First-principles data

| Crystal | Space group | Case | Method | Remark | Result |
|---|---|---|---|---|---|
| MgCd2Zn3Se6 | P31m | - | DFT (PBE) | doubtful: the cell isn't fully relaxed | highest Gamma-point phonon wavenumber of the calculated cell 299.6 cm⁻¹ |
| orthorhombic GaPd2Sb (100) | Pmn2_1, #31 | 3.7 Å thick layer | r2SCAN meta-GGA | - | density of states N(E) averaged over approximately EF ± 0.2 eV 0.486 states/eV per atom |
| W2Se3Te | P3m1 | P substituting for Te, 25% P | r2SCAN+rVV10 | doubtful: the moment doesn't fit the electron count, so bands are partly filled on this k-mesh | net μ_spin per cell 0.689 μB; largest on-site spin moment 0.136 μB |
| CuAl2 | - | film, in (110) orientation,, thickness ~12 Å, Pt replacing the outermost Al atoms | DFT (PBE) | - | theoretical band-gap energy 0.0 eV |